Calculated properties

We ran PET-OMat-S (machine-learned potential) on the hcp ruthenium(0001) surface (P6_3/mmc) (8.6 Å thick film) and found that its surface energy is 2.5 J/m2.
We ran DFT (PBEsol) on the (101) surface of Fe2B (diiron boride) (I4/mcm) (4.8 Å thick film) and found that its work function is 4.5 eV. Experimentally, Fe2B (I4/mcm) has a work function of 3.3 eV.
We ran DFT (PBE) on the C2LiNa(100) surface (Imm2) (8.1 Å thick film) and found that its mean distance to the nearest neighbour is 1.819 Å, its distance between the film's outermost nuclei is 6.919 Å and its shortest distance between two atoms is 1.262 Å.
When a neutral vacant bromine site (Vac_Br) in Br3Cu4I (P-43m) (32-atom host supercell, chemical potentials taken from the elemental phases) is calculated with DFT-LDA (remark: doubtful: it includes the strain energy of another functional's geometry), the formation energy is 3.1 eV.
We ran r²SCAN+D3(BJ)-ATM on the Cd4CsP3(11-20) surface (R-3m) (4.3 Å thick film) and found that its ionization potential is 3.3 eV.
We ran DFT (PBE) on Co4Al3Fe (Im-3m) and found that its density of states within about 0.4 eV of the Fermi level is 0.481 states/eV per atom, its spin polarisation near the Fermi level is 26.08 %, its shear modulus (Hill average) is 85.30 GPa, its Young's modulus (Hill average) is 221.9 GPa, its largest spin moment on one atom is 2.672 μB and its energy of mixing from CoFe and CoAl in the Pm-3m structure is 6.957 meV/atom.
We ran DFT (PBE) on the hexagonal antiperovskite Ba3BiN(10-10) surface (20.2 Å thick film) and found that its ionization potential is 3.0 eV.
We ran PBE+D3(BJ) on neutral oxygen at an interstitial site (O_i) in Se (selenium) (P3_121) (calculated in a cell of 27 atoms) and found that its largest shift of a host atom is 0.417 Å.
We ran DFT (PBEsol) on P substituting for Cl (site 2 of 5) in Sc7Cl10 (C2/m) (1 in 20) and found that its density of states within about 0.4 eV of the Fermi level is 0.593 states/eV per atom.
When the Ge4SeSnTe4(11-20) surface (R3m) (8.4 Å thick film) is calculated with hybrid DFT (HSE06), the ionization potential is 4.9 eV.
We ran DFT (PBEsol) on neutral silicon on the germanium site (Si_Ge) in GeHf2SiV2 (P4mm) (calculated in a cell of 24 atoms) and found that its mean outward shift of the defect site's first shell of neighbours is -0.019 Å and its largest shift of a host atom is 0.024 Å.
When boron incorporated on the silicon sublattice (B_Si) (next to 1 C) in CSi3 (R3m) (site fraction 1/21) is calculated with DFT-LDA (remark: doubtful: it includes the strain energy of another functional's geometry), the substitution energy is -1.0 eV.